Simulation summary

WC run on cubic HfAu₂Zn [Fm3̄m] finished: density of states within about 0.2 eV of the Fermi level = 0.414 states/eV per atom, mean Fermi velocity = 7.205 10⁵ m/s
GGA-PBEsol run on Y6In2N [Fm-3m], (111) surface, 11.1 Å film finished: density of states within about 0.2 eV of the Fermi level = 1.071 states/eV per atom
GGA-PBEsol run on Pd5Zn2Al [I4/mmm], (100) surface, 8.0 Å film finished: density of states within about 0.2 eV of the Fermi level = 0.331 states/eV per atom
HISS run on tetragonal Sc₄CNO₂(1 0 0) surface [I4/mmm], 9.0 Å thick film finished: density of states within about 0.2 eV of the Fermi level = 0.143 states/eV per atom
HSEsol run on hexagonal YNi₂Ge(101̄0) surface [P6₃/mmc], 7.0 Å thick film finished: density of states within about 0.2 eV of the Fermi level = 0.483 states/eV per atom
HSE run on tetragonal Ti₄NbN₄(1 0 0) surface [I4/m], 6.7 Å thick film finished: density of states within about 0.2 eV of the Fermi level = 0.401 states/eV per atom
HSE run on hexagonal triiron aluminide(0001) surface [P6₃/mmc], 10.3 Å thick film finished: density of states within about 0.2 eV of the Fermi level = 0.375 states/eV per atom, spin polarisation near the Fermi level = -2.80 %, largest spin moment on one atom = 3.158 μB
GGA-PBEsol run on tetragonal HfCuSiAs(1 0 0) surface [P4/nmm], 5.4 Å thick film finished: density of states within about 0.2 eV of the Fermi level = 0.625 states/eV per atom
GGA-PBEsol run on tetragonal SrCoSi(1 0 0) surface [P4/nmm], 7.7 Å thick film finished: density of states within about 0.2 eV of the Fermi level = 0.774 states/eV per atom
DFT-LDA run on tetragonal Sc₂In₃(1 1 0) surface [P4/m], 10.0 Å thick film finished: density of states within about 0.2 eV of the Fermi level = 0.877 states/eV per atom
r²SCAN run on orthorhombic Ta₂WMn(1 0 0) surface [Pmma], 8.9 Å thick film finished: density of states within about 0.2 eV of the Fermi level = 0.760 states/eV per atom
GGA-PBEsol run on rhombohedral CaAg₂Ga(101̄0) surface [R3̄m], 7.8 Å thick film finished: density of states within about 0.2 eV of the Fermi level = 0.578 states/eV per atom
PBEsol+SOC run on tetragonal YMn₂Si₂(1 0 0) surface [I4/mmm], 3.8 Å thick film finished: density of states within about 0.2 eV of the Fermi level = 0.813 states/eV per atom, largest spin moment on one atom = 2.606 μB, largest orbital moment on one atom, in size = 0.016 μB
HSE run on HfRuNiSi2 [I-4m2], (100) surface, 5.7 Å film finished: density of states within about 0.2 eV of the Fermi level = 0.540 states/eV per atom
BEEF-vdW run on orthorhombic InNiO₃(0 0 1) surface [Pnma], 10.2 Å thick film finished: density of states within about 0.2 eV of the Fermi level = 0.246 states/eV per atom, spin polarisation near the Fermi level = 41.66 %, largest spin moment on one atom = 0.757 μB
r2SCAN+SOC run on monoclinic Au₃Sn₂Bi₂(1 1 0) surface [C2/m], 4.0 Å thick film (remark: doubtful) finished: density of states within about 0.2 eV of the Fermi level = 0.481 states/eV per atom